Computed values

At the DFT-r2SCAN level, cleavage on the (001) plane of TiGe2 [Fddd] (C54 structure, axes b < a < c, cut between atomic planes 2.19 Å apart, with Ti and Ge outermost on both sides) (remark: not checked against measurements) shows a sum of the unrelaxed surface energies of the two cleavage faces (γ$_1$ + γ$_2$) of 3.46 J/m², a σ$_{max}$ of the rigid traction–separation curve of 29.2 GPa, a separation δ at maximum traction of 0.6 Å and an unrelaxed cleavage energy per broken bond of 0.78 eV.